DFT results

ordered BiTe0.5Se0.5 (space group P3m1, no. 156), under biaxial strain of +2% in the (0001) plane, other dimensions fixed; HSE06@PBE (remark: doubtful: the step to a band edge, which was taken from another method's bands, may not hold here); calculated E_g 0.3 eV
AlBiSe3 (space group R3c, no. 161); PBE0; calculated E_g 2.2 eV